Computed values

Compound; Space group; Case; Functional; Remark; Result
InNi8CuSn2; P3m1; -; AM05; -; near-Fermi-level density of states (DOS, window half-width ≈ 0.4 eV) 0.880 states/eV per atom
MnIr; P4/mmm; -; DFT (r2SCAN); -; "near-Fermi-level density of states (DOS, window half-width ≈ 0.4 eV) 1.105 states/eV per atom; G_H 115.2 GPa; isotropic Young's modulus in the Voigt–Reuss–Hill (VRH) scheme 282.9 GPa; largest local spin magnetic moment μ_spin 3.454 Bohr magnetons; ν_H 0.227; v_L (polycrystal) 4.665 km/s"
PbFe5; P4/mmm; spin polarization neglected; vdW-DF; -; near-Fermi-level density of states (DOS, window half-width ≈ 0.4 eV) 2.216 states/eV per atom
MnCdGe; P4/nmm; fixed CdMnSi cell; DFT (PBEsol); -; near-Fermi-level density of states (DOS, window half-width ≈ 0.4 eV) 0.455 states/eV per atom
Hf8Ru3Pd; P4/mmm; -; hybrid DFT (HSE06); -; near-Fermi-level density of states (DOS, window half-width ≈ 0.4 eV) 0.681 states/eV per atom
IrNiGe2; P21/c; -1.5% (001) biaxial strain; DFT (PBEsol); -; "near-Fermi-level density of states (DOS, window half-width ≈ 0.4 eV) 0.332 states/eV per atom; strain energy 4.840 meV atom⁻¹; average in-plane stress (tensile positive) -3.604 GPa"
SnAlFe14; Cmmm; (010) plane strained biaxially by +2%, remaining dimensions unchanged; DFT (PBEsol); -; "near-Fermi-level density of states (DOS, window half-width ≈ 0.4 eV) 0.926 states/eV per atom; spin polarization around the Fermi energy -9.06 %; largest local spin magnetic moment μ_spin 2.436 Bohr magnetons; strain energy 10.97 meV atom⁻¹; average in-plane stress (tensile positive) 7.585 GPa"
Ir7Zr4Ge6; Im-3m; fixed Zr4Co7Ge6 cell; DFT (r2SCAN); -; near-Fermi-level density of states (DOS, window half-width ≈ 0.4 eV) 0.224 states/eV per atom
Ga6Co5; Immm; uniaxially strained by +2% along [100]; DFT (PBEsol); -; "near-Fermi-level density of states (DOS, window half-width ≈ 0.4 eV) 0.545 states/eV per atom; strain energy 3.539 meV atom⁻¹; stress along the uniaxial loading direction (positive for tension) 4.704 GPa"
Os2Lu2O7 pyrochlore; -; -; MVS; -; "near-Fermi-level density of states (DOS, window half-width ≈ 0.4 eV) 0.144 states/eV per atom; spin polarization around the Fermi energy -88.98 %; largest local spin magnetic moment μ_spin 1.660 Bohr magnetons"
Al4NP2Sb; Pm; ordered Pm structure with 46% unlike-atom pairs; DFT (r2SCAN); -; near-Fermi-level density of states (DOS, window half-width ≈ 0.4 eV) 0.129 states/eV per atom
ordered ZrSe1.2Te0.8; P-3m1; -; DFT (LDA); -; near-Fermi-level density of states (DOS, window half-width ≈ 0.4 eV) 0.291 states/eV per atom
Sn3In3Cu4Sb2; R3m; -; DFT (PBEsol); -; near-Fermi-level density of states (DOS, window half-width ≈ 0.4 eV) 0.389 states/eV per atom
Ba4NiAgO8; Cmmm; -1% uniaxial strain along [100]; DFT (r2SCAN); -; "near-Fermi-level density of states (DOS, window half-width ≈ 0.4 eV) 0.622 states/eV per atom; spin polarization around the Fermi energy -26.19 %; largest local spin magnetic moment μ_spin 0.255 Bohr magnetons; strain energy 0.579 meV atom⁻¹; stress along the uniaxial loading direction (positive for tension) -1.202 GPa"
W4VC3; I4/mcm; -; DFT (PBEsol); -; near-Fermi-level density of states (DOS, window half-width ≈ 0.4 eV) 0.472 states/eV per atom
Ag3TeSe4; Imma; -; DFT (PBEsol); -; "near-Fermi-level density of states (DOS, window half-width ≈ 0.4 eV) 0.431 states/eV per atom; E − E(C2/m order, 42% unlike pairs) -7.960 meV atom⁻¹"
Ga4InHgSe8; P-42m; +1% (001) biaxial strain; hybrid DFT (HSE06); -; near-Fermi-level density of states (DOS, window half-width ≈ 0.4 eV) 0.221 states/eV per atom
ordered Hf0.8Zr0.2S1.6Te0.4; C2/m; pressure: 0.5 GPa; vdW-DF; -; near-Fermi-level density of states (DOS, window half-width ≈ 0.4 eV) 0.179 states/eV per atom
MgIn2SiSn2; Ibam; -; SOGGA11; -; near-Fermi-level density of states (DOS, window half-width ≈ 0.4 eV) 0.390 states/eV per atom
La4AsS7; P-4m2; -; SG4; -; near-Fermi-level density of states (DOS, window half-width ≈ 0.4 eV) 0.180 states/eV per atom
ordered PtTe0.75Se1.25; Pm; -; DFT (PBEsol); -; near-Fermi-level density of states (DOS, window half-width ≈ 0.4 eV) 0.384 states/eV per atom
WMoTiO9; P4mm; -; optB88-vdW+U; -; "near-Fermi-level density of states (DOS, window half-width ≈ 0.4 eV) 0.525 states/eV per atom; largest local spin magnetic moment μ_spin 0.000 Bohr magnetons"
Ni3Mn3Sc5Mg; Imm2; -; hybrid DFT (HSE06); -; "near-Fermi-level density of states (DOS, window half-width ≈ 0.4 eV) 0.303 states/eV per atom; spin polarization around the Fermi energy 75.34 %; largest local spin magnetic moment μ_spin 4.425 Bohr magnetons"
ordered ZrS1.25Se0.5Te0.25; P3m1; -; HSEsol; doubtful: the average over energy may be far from the value at the Fermi level itself, and can even change the other way; near-Fermi-level density of states (DOS, window half-width ≈ 0.4 eV) 0.277 states/eV per atom